a-InGaZnO4 model prepared by cooling at 270 K/ps, 24 Zn atoms, defect-free, quenched sample 1 by r²SCAN (remark: not checked against measurements; a learned potential made the glass) -> site-to-site standard deviation of the initial-state zinc 1s core-level shift 0.24 eV, minimum initial-state Zn 1s binding energy shift relative to the mean -0.41 eV, largest positive deviation of the initial-state Zn 1s core-electron binding energy (CEBE) from its mean over the atoms 0.65 eV
ScSi (Cmcm), (021) surface, outer planes as cut: Sc/Sc/Si/Si at depths of 0.0/0.2/1.3/1.8 Å, axes: 4.0 × 9.9 × 3.7 Å by rev-vdW-DF2 (remark: not checked against measurements) -> surface energy γ (at mid-range chemical potentials) 2.0 J/m^2, surface energy γ (Si-poor limit) 1.7 J/m^2, surface energy γ (Si-rich limit) 2.4 J/m^2
monoclinic (P21/c) HfO2 with Si on 6.25% of the cation sites, with the dopants filling adjacent cation planes in turn, normal to the polar phase's c axis, stress-free, Hf30Si2O64 cell by HSE06 (remark: not checked against measurements) -> mean high-frequency relative permittivity 4.20
uncovered (0001) face of ruthenium, band of the symmetric C-H stretch of CH3 bonded to C (one mode per cell) at the reacting site before the step Et* + H* → C2H6 (earlier: C2H6 dissociates at a bond to H), 1.0 nm² cell by rev-vdW-DF2 (remark: not checked against measurements) -> infrared intensity per cell for polarization perpendicular to the surface 14 km/mol